* Co₂Mn₃Sn(PO₄)₆ (P1, #1): r2SCAN+U mean net atomic charge of Co from Bader analysis 1.52 e, mean net atomic charge of Mn from Bader analysis 2.04 e, mean net atomic charge of Sn from Bader analysis 2.75 e, mean net atomic charge of P from Bader analysis 3.90 e, mean net atomic charge of O from Bader analysis -1.47 e
* cerium praseodymium nitride (CePrN₂) (R3̄m, #166): r2SCAN meta-GGA mean net atomic charge of Ce from Bader analysis 1.84 e, mean net atomic charge of Pr from Bader analysis 1.73 e, mean net atomic charge of N from Bader analysis -1.79 e
* Tm(SeO₃)Cl (Pnma, #62): r2SCAN meta-GGA mean net atomic charge of Tm from Bader analysis 2.26 e, mean net atomic charge of Se from Bader analysis 2.15 e, mean net atomic charge of Cl from Bader analysis -0.77 e, mean net atomic charge of O from Bader analysis -1.22 e
* BaNiRhSn₂ intermetallic (I4̄m2, #119): r2SCAN meta-GGA mean net atomic charge of Ba from Bader analysis 1.30 e, mean net atomic charge of Ni from Bader analysis -0.36 e, mean net atomic charge of Rh from Bader analysis -0.84 e, mean net atomic charge of Sn from Bader analysis -0.05 e
* Rb2NaPu3O12 (R-3m): r2SCAN+U mean net atomic charge of Rb from Bader analysis 0.93 e, mean net atomic charge of Na from Bader analysis 0.90 e, mean net atomic charge of Pu from Bader analysis 2.81 e, mean net atomic charge of O from Bader analysis -0.93 e
* Ba6Rh2S (R-3): r2SCAN meta-GGA mean net atomic charge of Ba from Bader analysis 0.91 e, mean net atomic charge of Rh from Bader analysis -1.81 e, mean net atomic charge of S from Bader analysis -1.52 e
* RhGeSbO₆ (P3̄1c, #163): r2SCAN meta-GGA mean net atomic charge of Rh from Bader analysis 1.51 e, mean net atomic charge of Ge from Bader analysis 2.53 e, mean net atomic charge of Sb from Bader analysis 3.06 e, mean net atomic charge of O from Bader analysis -1.18 e
* RbLiMn2Cl6 (C2/c): r2SCAN+U+rVV10 mean net atomic charge of Rb from Bader analysis 0.87 e, mean net atomic charge of Li from Bader analysis 0.90 e, mean net atomic charge of Mn from Bader analysis 1.43 e, mean net atomic charge of Cl from Bader analysis -0.77 e
* titanium tin oxide (TiSn₃O₈) (Immm, #71): r2SCAN meta-GGA mean net atomic charge of Ti from Bader analysis 2.41 e, mean net atomic charge of Sn from Bader analysis 2.62 e, mean net atomic charge of O from Bader analysis -1.28 e
* Cu₂AuGeS₄ (I4̄2m, #121): r2SCAN meta-GGA mean net atomic charge of Cu from Bader analysis 0.60 e, mean net atomic charge of Au from Bader analysis 0.24 e, mean net atomic charge of Ge from Bader analysis 1.34 e, mean net atomic charge of S from Bader analysis -0.70 e
* Pt₂SbTe₂ (P6₃/mmc, #194): r2SCAN+rVV10 mean net atomic charge of Pt from Bader analysis -0.60 e, mean net atomic charge of Sb from Bader analysis 0.76 e, mean net atomic charge of Te from Bader analysis 0.23 e
* Ba2Zn4SnSi3 (P-4m2): r2SCAN meta-GGA mean net atomic charge of Ba from Bader analysis 1.22 e, mean net atomic charge of Zn from Bader analysis 0.03 e, mean net atomic charge of Sn from Bader analysis -0.27 e, mean net atomic charge of Si from Bader analysis -0.76 e
* sodium strontium tantalum phosphide (Na₅SrTaP₄) (Cc, #9): r2SCAN meta-GGA mean net atomic charge of Na from Bader analysis 0.83 e, mean net atomic charge of Sr from Bader analysis 1.41 e, mean net atomic charge of Ta from Bader analysis 1.50 e, mean net atomic charge of P from Bader analysis -1.76 e
* platinum chromium sulfide (Pt₂CrS₆) (C2/m, #12): r2SCAN+rVV10 mean net atomic charge of Pt from Bader analysis 0.53 e, mean net atomic charge of Cr from Bader analysis 1.40 e, mean net atomic charge of S from Bader analysis -0.41 e
* C₁₀H₁₀N₂O₄ (P1̄, #2): r2SCAN+rVV10 mean net atomic charge of C from Bader analysis 0.61 e, mean net atomic charge of H from Bader analysis 0.11 e, mean net atomic charge of O from Bader analysis -1.17 e, mean net atomic charge of N from Bader analysis -1.27 e
* lithium americium oxide (Li₅AmO₆) (C2/m, #12): r2SCAN meta-GGA mean net atomic charge of Li from Bader analysis 0.90 e, mean net atomic charge of Am from Bader analysis 2.53 e, mean net atomic charge of O from Bader analysis -1.17 e
* potassium yttrium tin sulfide (K₃Y₃SnS₈) (R3̄m, #166): r2SCAN+rVV10 mean net atomic charge of K from Bader analysis 0.82 e, mean net atomic charge of Y from Bader analysis 2.04 e, mean net atomic charge of Sn from Bader analysis 1.69 e, mean net atomic charge of S from Bader analysis -1.28 e
* LiRhAl₂ intermetallic (Fm3̄m, #225): r2SCAN meta-GGA mean net atomic charge of Li from Bader analysis 0.83 e, mean net atomic charge of Rh from Bader analysis -3.86 e, mean net atomic charge of Al from Bader analysis 1.52 e
* NbPt₉Al₂ intermetallic (P4/mmm, #123): r2SCAN meta-GGA mean net atomic charge of Nb from Bader analysis 1.75 e, mean net atomic charge of Pt from Bader analysis -0.66 e, mean net atomic charge of Al from Bader analysis 2.11 e
* Ca₂Rh₂In intermetallic (C2/c, #15): r2SCAN meta-GGA mean net atomic charge of Ca from Bader analysis 1.34 e, mean net atomic charge of Rh from Bader analysis -1.30 e, mean net atomic charge of In from Bader analysis -0.08 e
* ordered Rb₁.₅Li₀.₅CdH₄ (P3̄m1, #164): r2SCAN meta-GGA mean net atomic charge of Rb from Bader analysis 0.81 e, mean net atomic charge of Li from Bader analysis 0.90 e, mean net atomic charge of Cd from Bader analysis 0.53 e, mean net atomic charge of H from Bader analysis -0.55 e
* rubidium strontium protactinium oxide (Rb₃Sr₂PaO₆) (C2/m, #12): r2SCAN meta-GGA mean net atomic charge of Rb from Bader analysis 0.81 e, mean net atomic charge of Sr from Bader analysis 1.57 e, mean net atomic charge of Pa from Bader analysis 2.83 e, mean net atomic charge of O from Bader analysis -1.40 e
* ordered TiPdCuIn₀.₅Al₀.₅ (P4̄m2, #115): r2SCAN meta-GGA mean net atomic charge of Ti from Bader analysis 1.42 e, mean net atomic charge of Pd from Bader analysis -1.58 e, mean net atomic charge of Cu from Bader analysis -0.66 e, mean net atomic charge of In from Bader analysis 0.12 e, mean net atomic charge of Al from Bader analysis 1.51 e
* lithium cobalt oxide (Li₃Co₄O₈) (R3̄m, #166): r2SCAN+U mean net atomic charge of Li from Bader analysis 0.91 e, mean net atomic charge of Co from Bader analysis 1.53 e, mean net atomic charge of O from Bader analysis -1.11 e